DFT results

rev-vdW-DF2 run on Ti(CH3CH(CH3)O)3 adsorbed on N/Ti-terminated TiN(100) finished: d_min(Ti–N), adsorbate Ti to surface N = 1.96 Å, minimum Ti-Ti bond length between adsorbate and surface = 2.87 Å, d_min(O–Ti), adsorbate O to surface Ti = 2.13 Å, d(C–C) in the adsorbate = 1.52 Å, max. Ti-O bond length (adsorbate) = 1.92 Å, max. C-O bond length (adsorbate) = 1.43 Å